1. rutile TiO2 with 1 Hf for Ti in 8 formula units, (110) film clamped to the lattice of SnO2, space group P1, the ideal rutile cell's axes a ≤ b, single domain at 0 K and fixed strain: PBEsol (remark: the same calculation in r2SCAN+rVV10 missed its lab check; functionals give different space groups; for one orientation of the dopants; seems to include a switch that may be irreversible; the cell is polar, so this may be a frozen ferroelectric's response; undoped rutile TiO2 comes out much too soft) out-of-plane dielectric constant between fields of ±1 MV/cm 87.7, change in out-of-plane polarization from 0 to 1 MV/cm, for the stiffer sign of the field 5.77 μC/cm2, volumetric energy storage density (ESD) at 1 MV/cm across the film thickness in the stiffer bias polarity 2.84 J/cm³
2. rutile TiO2, (111) film at +1% biaxial strain, space group C2/c, the ideal rutile cell's axes a ≤ b, single domain at 0 K and fixed strain: r2SCAN+rVV10 with PBEsol's Born charges and ε∞ (remark: this method missed its lab check; its symmetry isn't settled; undoped rutile TiO2 comes out much too soft) out-of-plane dielectric constant between fields of ±1 MV/cm 269, out-of-plane polarization change ΔP_⊥ under an applied field of 1 MV/cm 23.75 μC/cm2, ESD (1 MV/cm, field normal to film) 11.08 J/cm³
3. perovskite-phase CaTiO₃, (001) film at +3% biaxial strain, space group Pmn21, pseudocubic axes a ≤ b, single domain at 0 K and fixed strain: LDA (remark: the same calculation in r2SCAN+rVV10 missed its lab check; the cell is polar, so this may be a frozen ferroelectric's response; r2SCAN+rVV10 overestimates undoped CaTiO3's permittivity) out-of-plane dielectric constant between fields of ±1 MV/cm 53.8, out-of-plane polarization change ΔP_⊥ under an applied field of 1 MV/cm 4.68 μC/cm2, ESD (1 MV/cm, field normal to film) 2.33 J/cm³
4. perovskite-phase SrTiO₃, (111) film clamped to the lattice of SrIrO3, space group Cc, pseudocubic axes a ≤ b ≤ c, single domain at 0 K and fixed strain: r2SCAN+rVV10 with PBEsol's Born charges and ε∞ (remark: this method missed its lab check; functionals disagree on how polar it is; seems to include a switch that may be irreversible; the cell is polar, so this may be a frozen ferroelectric's response; omits the quantum motion that keeps real SrTiO3 non-polar) out-of-plane dielectric constant between fields of ±1 MV/cm 334, change in out-of-plane polarization from 0 to 1 MV/cm, for the stiffer sign of the field 23.92 μC/cm2, volumetric energy storage density (ESD) at 1 MV/cm across the film thickness in the stiffer bias polarity 6.94 J/cm³
5. cell of 16 MgO formula units in the NaCl structure with 1 Be substituting for Mg, single-domain R3m phase at 0 K, strain fixed at the stress-free geometry, pseudocubic a ≤ b ≤ c: r2SCAN+rVV10 with PBEsol's Born charges and ε∞ (remark: not checked against measurements; r2SCAN+rVV10 misses the rise in permittivity seen in real (Be,Mg)O films) c-axis large-signal dielectric constant κ for a ±1 MV/cm field swing 9.80, field-induced polarization at 1 MV/cm along the c axis 0.78 μC/cm2, energy stored per unit volume in a 1 MV/cm field parallel to c 0.39 J/cm³
6. Zr-substituted rutile TiO₂ (1 Zr_Ti per 8-f.u. cell), epitaxial (110) film fully strained on a MoO₂ substrate, monoclinic Cm, parent rutile axes a ≤ b, monodomain, 0 K, strain held fixed: r2SCAN+rVV10 with PBEsol's Born charges and ε∞ (remark: this method missed its lab check; for one orientation of the dopants; the cell is polar, so this may be a frozen ferroelectric's response; undoped rutile TiO2 comes out much too soft) out-of-plane dielectric constant between fields of ±1 MV/cm 73.9, out-of-plane polarization change ΔP_⊥ under an applied field of 1 MV/cm 6.46 μC/cm2, ESD (1 MV/cm, field normal to film) 3.18 J/cm³
7. a (110) superlattice of rutile TiO2 and HfO2, 1 and 1 cation planes in turn, stress-free, space group Pm, the ideal rutile cell's axes a ≤ b, single domain at 0 K and fixed strain: r2SCAN+rVV10 with PBEsol's Born charges and ε∞ (remark: this method missed its lab check; the cell is polar, so this may be a frozen ferroelectric's response; undoped rutile TiO2 comes out much too soft) mean out-of-plane relative permittivity over a field sweep of ±1 MV cm⁻¹ 41.9, field-induced out-of-plane polarization at 1 MV/cm 3.62 μC/cm2, W_st (1 MV/cm, E ⊥ layers) 1.81 J/cm³
8. (La, W) co-doped rutile TiO₂ with 2 La and 1 W on Ti sites in 8 formula units, most stable configuration found, fully relaxed cell, P1 symmetry, parent rutile axes a ≤ b, monodomain response at 0 K and fixed strain: LDA (remark: the same calculation in r2SCAN+rVV10 missed its lab check; the rutile cell is partly reconstructed; undoped rutile TiO2 comes out much too soft) secant permittivity along b between ±1 MV/cm 27.9, P_ind along b (E = 1 MV/cm, stiffer sense) 2.37 μC/cm2, energy storage density at 1 MV/cm along b, in the stiffer direction 1.18 J/cm³, induced dipole moment per unit volume at 1 MV/cm along the dielectrically softer sense of b 2.38 μC/cm2, stored energy density at 1 MV/cm along the b axis for the softer field polarity 1.19 J/cm³
9. rocksalt-structured MgO/BeO superlattice with (001) interfaces, 5 and 1 cation planes in turn, stress-free, space group P21, pseudocubic axes a ≤ b, single domain at 0 K and fixed strain: PBEsol (remark: not checked against measurements; functionals give different space groups; r2SCAN+rVV10 misses the rise in permittivity seen in real (Be,Mg)O films) mean out-of-plane relative permittivity over a field sweep of ±1 MV cm⁻¹ 15.1, field-induced out-of-plane polarization at 1 MV/cm 1.25 μC/cm2, W_st (1 MV/cm, E ⊥ layers) 0.63 J/cm³
10. Ruddlesden-Popper Sr2HfO4, (001) film at 0% biaxial strain, space group P42/ncm, the ideal Ruddlesden-Popper cell's axes a ≤ b, single domain at 0 K and fixed strain: PBEsol (remark: not checked against measurements) out-of-plane dielectric constant between fields of ±1 MV/cm 14.7, out-of-plane polarization change ΔP_⊥ under an applied field of 1 MV/cm 1.21 μC/cm2, ESD (1 MV/cm, field normal to film) 0.61 J/cm³
11. Ba-substituted anatase TiO₂ with 1 Ba on the Ti sublattice and 1 vacancy on the O sublattice per 8 f.u., stress-free monoclinic cell (Cm), most stable ordering examined, axes of the anatase prototype with a ≤ b, constant-strain values for one domain at 0 K: r2SCAN+rVV10 with PBEsol's Born charges and ε∞ (remark: this method missed its lab check; the anatase cell is probably only metastable; the anatase cell is partly reconstructed; functionals give different space groups; the cell is polar, so this may be a frozen ferroelectric's response) dielectric constant along a between fields of ±1 MV/cm 77.8, induced dipole moment per unit volume along a at 1 MV/cm 6.80 μC/cm2, energy storage density (ESD) for a field of 1 MV/cm parallel to a 2.38 J/cm³
12. Be/Ta co-substituted anatase TiO₂ with 1 Be and 2 Ta on the Ti sublattice per 16 f.u., most stable configuration found, cell and ions fully relaxed, P1 symmetry, ideal anatase axes (a ≤ b), single-domain response at fixed strain, T = 0 K: PBEsol (remark: the same calculation in r2SCAN+rVV10 missed its lab check; the cell is polar, so this may be a frozen ferroelectric's response) secant permittivity along b between ±1 MV/cm 65.3, P_ind along b (E = 1 MV/cm, stiffer sense) 5.68 μC/cm2, energy storage density at 1 MV/cm along b, in the stiffer direction 2.79 J/cm³, induced dipole moment per unit volume at 1 MV/cm along the dielectrically softer sense of b 5.70 μC/cm2, stored energy density at 1 MV/cm along the b axis for the softer field polarity 2.79 J/cm³
13. rutile TiO2 with 2 Al for Ti and 2 F for O in 8 formula units, lowest arrangement found, stress-free, space group Cm, the ideal rutile cell's axes a ≤ b, single domain at 0 K and fixed strain: LDA (remark: the same calculation in r2SCAN+rVV10 missed its lab check; undoped rutile TiO2 comes out much too soft) c-axis large-signal dielectric constant κ for a ±1 MV/cm field swing 66.6, induced polarization at 1 MV/cm in the stiffer direction along the c axis 5.58 μC/cm2, stored energy density at 1 MV/cm along c (stiffer field polarity) 2.71 J/cm³, ΔP_c at 1 MV/cm (E ∥ c, softer sense) 6.05 μC/cm2, W_st at 1 MV/cm (field along the softer of ±c) 3.03 J/cm³
14. Ruddlesden-Popper Sr3Ti2O7, (001) film at 0% biaxial strain, space group I4/mmm, the ideal Ruddlesden-Popper cell's axes a ≤ b, single domain at 0 K and fixed strain: PBEsol (remark: the same calculation in r2SCAN+rVV10 missed its lab check) out-of-plane dielectric constant between fields of ±1 MV/cm 29.5, out-of-plane polarization change ΔP_⊥ under an applied field of 1 MV/cm 2.52 μC/cm2, ESD (1 MV/cm, field normal to film) 1.26 J/cm³
15. TiO₂:Al,H (rutile, 1 Al_Ti + 1 H_i in 8 f.u.), lowest-energy configuration found, (101) film epitaxially strained to IrO₂, space group P1, ideal rutile axes, single domain at 0 K and constant strain: LDA (remark: the same calculation in r2SCAN+rVV10 missed its lab check; for one orientation of the dopants; undoped rutile TiO2 comes out much too soft) out-of-plane dielectric constant between fields of ±1 MV/cm 114, change in out-of-plane polarization from 0 to 1 MV/cm, for the stiffer sign of the field 9.85 μC/cm2, volumetric energy storage density (ESD) at 1 MV/cm across the film thickness in the stiffer bias polarity 4.75 J/cm³
16. perovskite (CaTiO₃)_8 containing 4 Ca-site La and 4 Ti-site Al, single SQS realization, relaxed to zero stress then held at constant strain, P1 symmetry, a ≤ b ≤ c in the pseudocubic frame, monodomain state at 0 K: PBEsol (remark: the same calculation in r2SCAN+rVV10 missed its lab check; the perovskite cell's tilts and polarity may come from its cation order; the cell is polar, so this may be a frozen ferroelectric's response; r2SCAN+rVV10 overestimates undoped CaTiO3's permittivity) c-axis large-signal dielectric constant κ for a ±1 MV/cm field swing 50.4, induced polarization at 1 MV/cm in the stiffer direction along the c axis 4.15 μC/cm2, stored energy density at 1 MV/cm along c (stiffer field polarity) 2.03 J/cm³, ΔP_c at 1 MV/cm (E ∥ c, softer sense) 4.59 μC/cm2, W_st at 1 MV/cm (field along the softer of ±c) 2.32 J/cm³